When the (100) surface of tetragonal Zr<sub>2</sub>TaGe<sub>2</sub> (P4/mbm, tetragonal) (film thickness 10.4 Å) is calculated with HSE06 (remark: doubtful: it includes the strain energy of another functional's geometry), the γ<sub>surf</sub> is 2.6 J/m2.
We ran HSE06 on the (010) surface of orthorhombic Ta<sub>6</sub>W<sub>5</sub>Mo (Immm, orthorhombic) (film thickness 20.4 Å) (remark: doubtful: it includes the strain energy of another functional's geometry) and found that its γ<sub>surf</sub> is 3.2 J/m2.
When the (110) surface of LiLuNiGe (F-43m) (8.7 Å film) is calculated with LDA (remark: doubtful: it includes the strain energy of another functional's geometry), the γ<sub>surf</sub> is 1.2 J/m2.
When the (11-20) surface of hexagonal TaNiCu (P-6m2, hexagonal) (film thickness 8.3 Å) is calculated with PBEsol, the γ<sub>surf</sub> is 2.7 J/m2.
When the (100) surface of orthorhombic HfSbTe (Immm, orthorhombic) (film thickness 7.7 Å) is calculated with HSE06 (remark: doubtful: it includes the strain energy of another functional's geometry), the γ<sub>surf</sub> is 1.1 J/m2.
We ran r²SCAN on the (001) surface of RhPt2Pd8 (C2/m) (17.7 Å film) and found that its γ<sub>surf</sub> is 2.0 J/m2.
We ran HSE06 on the (11-20) surface of rhombohedral Rb<sub>4</sub>SeTe (R-3m, rhombohedral) (film thickness 11.6 Å) and found that its γ<sub>surf</sub> is 0.2 J/m2.
We ran r²SCAN on the (010) surface of monoclinic Sr<sub>3</sub>Al<sub>2</sub>Sn<sub>4</sub> (C2/m, monoclinic) (film thickness 6.8 Å) and found that its γ<sub>surf</sub> is 0.7 J/m2.
When the (001) surface of ScAlN2 (P4/nmm) (8.4 Å film) is calculated with r²SCAN+rVV10, the γ<sub>surf</sub> is 1.3 J/m2.
When the (001) surface of cubic PdSbF<sub>6</sub> (Fm-3m, cubic) (film thickness 12.5 Å) is calculated with HSE06 (remark: doubtful: it includes the strain energy of another functional's geometry), the γ<sub>surf</sub> is -0.1 J/m2.
We ran r²SCAN on the (010) surface of monoclinic Bi<sub>3</sub>TeSe<sub>3</sub> (P2<sub>1</sub>/m, monoclinic) (film thickness 6.1 Å) and found that its γ<sub>surf</sub> is 0.3 J/m2.
When the (110) surface of Sc3CoZn2 (P4/mmm) (9.0 Å film) is calculated with HISS (remark: doubtful: it includes the strain energy of another functional's geometry), the γ<sub>surf</sub> is 1.6 J/m2.
When the (100) surface of orthorhombic HfZr<sub>2</sub>N (Cmc2<sub>1</sub>, orthorhombic) (film thickness 6.4 Å) is calculated with r²SCAN, the γ<sub>surf</sub> is 2.2 J/m2.
When the (010) surface of TlInTiF6 (Cm) (6.0 Å film) is calculated with r²SCAN+rVV10+SOC (remark: doubtful: it includes the strain energy of another functional's geometry), the γ<sub>surf</sub> is 0.2 J/m2.
When the (001) surface of tetragonal YAgS<sub>2</sub> (P-42<sub>1</sub>m, tetragonal) (film thickness 4.1 Å) is calculated with HSE06, the γ<sub>surf</sub> is 0.3 J/m2.
When the (0001) surface of rhombohedral Y<sub>2</sub>Pt<sub>6</sub>P (R-3m, rhombohedral) (film thickness 5.7 Å) is calculated with PBEsol, the γ<sub>surf</sub> is 1.2 J/m2.
We ran PBEsol on the (010) surface of In2TiF6 (C2/m) (11.3 Å film) and found that its γ<sub>surf</sub> is 0.1 J/m2.
We ran PBEsol+D3 on the (110) surface of tetragonal AgSn<sub>4</sub>Se<sub>5</sub> (I4/m, tetragonal) (film thickness 19.6 Å) (remark: doubtful: it includes the strain energy of another functional's geometry) and found that its γ<sub>surf</sub> is 0.6 J/m2.
We ran PBEsol on the (11-20) surface of rhombohedral YSc<sub>2</sub>Pd<sub>4</sub>Zn (R-3m, rhombohedral) (film thickness 6.8 Å) and found that its γ<sub>surf</sub> is 1.3 J/m2.
When the (010) surface of orthorhombic HfNb<sub>11</sub> (Cmmm, orthorhombic) (film thickness 13.9 Å) is calculated with AM05 (remark: doubtful: it includes the strain energy of another functional's geometry), the γ<sub>surf</sub> is 2.4 J/m2.
We ran HSE06 on the (101) surface of Sc3RhCo2 (P4/mmm) (11.8 Å film) (remark: doubtful: it includes the strain energy of another functional's geometry) and found that its γ<sub>surf</sub> is 1.8 J/m2.
When the (11-20) surface of rhombohedral strontium digermanide (R-3m, rhombohedral) (film thickness 8.2 Å) is calculated with PBEsol+D3(BJ) (remark: doubtful: it includes the strain energy of another functional's geometry), the γ<sub>surf</sub> is 1.1 J/m2.
When the (110) surface of V2MoMn (F-43m) (6.2 Å film) is calculated with PBEsol, the γ<sub>surf</sub> is 3.2 J/m2.
When the (101) surface of LaCoSb2 (P4/nmm) (8.0 Å film) is calculated with HSE03 (remark: doubtful: it includes the strain energy of another functional's geometry), the γ<sub>surf</sub> is 0.8 J/m2.